Compound  Symmetry  System  Method  Result
Ga<sub>3</sub>SiCN<sub>3</sub>  P3m1  without spin polarization  HSE06+D3  formation energy -0.57 eV per atom
(102)-oriented SnIn<sub>2</sub>ZnP<sub>4</sub> surface  I-42m  -  r2SCAN+rVV10  ionization potential 5.37 eV